{"formula": "triclinic Nb4MnO12", "sg": "P1", "xc": "r2SCAN+U", "bulk modulus [GPa]": 90}
{"formula": "tetragonal GaZn2Ir4Ge", "sg": "P4/mmm", "xc": "r²SCAN", "bulk modulus [GPa]": 247}
{"formula": "Mn6Ni16As7", "sg": "Fm-3m", "xc": "r²SCAN", "bulk modulus [GPa]": 172}
{"formula": "NaCl-type ErP", "xc": "r²SCAN", "bulk modulus [GPa]": 95}
{"formula": "trigonal In2Mg2CaSr", "sg": "P-3m1", "xc": "r²SCAN", "bulk modulus [GPa]": 33}
{"formula": "monoclinic VMgY2O6", "sg": "P21/c", "xc": "r2SCAN+U", "bulk modulus [GPa]": 180}
{"formula": "triclinic SrBa3Si8O8N8", "sg": "P1", "xc": "r²SCAN", "bulk modulus [GPa]": 85}
{"formula": "monoclinic Pd7Y3Si4", "sg": "C2/m", "xc": "r²SCAN", "bulk modulus [GPa]": 137}